Sn4ZnSe5 in I4/mmm, at 2 GPa / DFT-LDA / calculated band gap 0.00 eV
PdNi$_3$Si$_4$ in Pm, +0.75% (100) biaxial strain / PET-OMat-S (machine-learned potential) / volume 13.0 Å³/atom
Cu2ZnSiS4 in Pmn21, -3.6% biaxial strain in the (001) plane / PET-OMat-S (machine-learned potential) / energy relative to the unstrained cell 24.53 meV/atom / mean in-plane stress, positive in tension -6.102 GPa
WSnSe$_4$ in P3m1 / r2SCAN meta-GGA (remark: doubtful: it includes the strain energy of another functional's geometry) / formation energy -0.28 eV/atom
PbSiO3 in Pm-3m / DFT (PBE) / hole mass (harmonic mean over directions) 0.499 m_e
ordered Si$_{2.5}$Ge$_{0.5}$N$_4$ in Pm, -2.4% (100) biaxial strain / DFT (PBEsol) / mean in-plane stress, positive in tension -11.49 GPa
InAlN2 in Pna21 / MACE-MPA-0 (machine-learned potential) / volume 13.0 Å³/atom
Zr$_2$GeSiO$_8$ in Pm / DFT (PBEsol) / volume 10.7 Å³/atom
AuCl in P6$_3$/mmc / PET-OMat-S (machine-learned potential) / volume 32.1 Å³/atom
Zn2SeTe in P3m1, at 8 GPa / DFT-LDA (remark: without LO-TO splitting) / highest zone-center phonon 263 cm-1
PtSSe in P3m1, P3m1 atomic arrangement with 20% mixed pairs / r2SCAN meta-GGA / density of states within about 0.4 eV of the Fermi level 0.156 states/eV per atom
Mo$_3$SnS$_5$Se$_3$ in P3m1, uniaxial strain ∥ [11$\bar{2}$0]: -3% / GFN1-xTB (tight binding) (remark: doubtful: it relaxed to a cell whose proportions differ from the given one's by over 8%) / volume 17.9 Å³/atom
ordered GaTe$_{0.5}$Se$_{0.5}$ in R3m / RPBE+D3 / formation energy -0.48 eV/atom
ScVH2 in Pmmm, on the lattice of ScNbH2 / DFT (PBEsol) / density of states within about 0.2 eV of the Fermi level 0.599 states/eV per atom
Ga$_6$AlP$_7$ in R3m / GFN1-xTB (tight binding) / volume 22.3 Å³/atom
Cs$_2$SnPbCl$_3$Br$_3$ in Pm, pressure: 1.5 GPa / DFT (PBE) / hole mass (harmonic mean over directions) 0.186 m_e